MoNiP₂ in P6₃/mmc, no. 194, neutral vacancy on the phosphorus sublattice, 32-atom cell, chemical potentials of the pure elements | LDA (remark: doubtful: it includes the strain energy of another functional's geometry) | formation energy: 2.89 eV